tetragonal rutile SnO₂, In_Sn–Sb_Sn center, charge +1, spin 1/2, about Cs symmetry, nucleus: Sn with 6 O at 2.04 to 2.12 Å, 4.88 Å from the atom with the most spin, mean of 2 alike by DD-PBE0 on HSE06 geometries (remark: the isotropic part lacks core polarization) -> isotropic ¹¹⁹Sn hyperfine coupling a 12.4 MHz, axial ¹¹⁹Sn hyperfine coupling b (A∥ = a + 2b) -0.67 MHz